Calculated properties

| compound | space group | method | R(450 nm) [%] | R(550 nm) [%] | R(633 nm) [%] | R(650 nm) [%] |
|---|---|---|---|---|---|---|
| tantalum dioxide (TaO₂) | I4₁/amd, No. 141 | DFT (r2SCAN) | 39 | 71 | 69 | 69 |
| MgRhSb | Pnma, No. 62 | DFT (r2SCAN) | 41 | 42 | 40 | 41 |
| YFeGe | I4/mmm | DFT (r2SCAN) | 39 | 42 | 44 | 45 |
| Ba₂SrSbO₆ | Fm3̄m, No. 225 | DFT (r2SCAN) | 8 | 7 | 5 | 6 |
| Sc4Pd5Zn | P4/mmm | DFT (r2SCAN) | 30 | 47 | 51 | 54 |
| Ba₂PtAu₃Sb₄ | P4̄m2, No. 115 | r²SCAN+rVV10 | 47 | 48 | 48 | 46 |
| Ta4Al5 | I4/mmm | DFT (r2SCAN) | 49 | 46 | 50 | 52 |
| BaNiGe3 | I4mm | DFT (r2SCAN) | 50 | 54 | 53 | 53 |